## YLiGe in P63mc, no. 186
r2SCAN+D3(BJ)-ATM+SOC results
ΔEf: -0.84 eV atom⁻¹

## Ti2MoCN2 in I4/mmm, no. 139
r2SCAN meta-GGA results
ρλ perpendicular to the c-axis: 5.563 10⁻¹⁶ Ω m²
ρλ along the c-axis: 49.15 10⁻¹⁶ Ω m²
Poisson's ratio (Voigt–Reuss–Hill average): 0.247
polycrystalline longitudinal sound velocity: 9.250 km/s
polycrystalline transverse sound velocity: 5.361 km/s
elastic Debye temperature θD: 827.4 K